With PBEsol, we obtain for AuIn2Sn (space group R-3m) a calculated band gap of 0.0 eV. Calculations on boron carbide (space group Cc) with r2SCAN yield an atomic volume of 7 Å³/atom. Calculations on Cu2GeO4 (space group I41/a) with r2SCAN+U yield an energy of the lowest non-altermagnetic order relative to the lowest altermagnetic order of -1.0 meV per magnetic atom. With r2SCAN+rVV10, we obtain for AlO6SnTa (space group Pnc2) an atomic volume of 11 Å³/atom.